Calculated properties

- MgScNH$_2$ (P3m1): DFT (r2SCAN) crystal density 2.92 g/cc, energy relative to competing phases 95 meV atom⁻¹, cohesion energy 3.98 eV/atom
- Co$_3$Al$_2$ (I4/mmm), double counting: fixed, bands: pbesol, kelvin: 600: PBEsol+DMFT at 600 K with a fixed double counting magnetic-ion character at the poorer band edge in DMFT, set to 0 if gapless or if a wide band determines the gap 0.00 %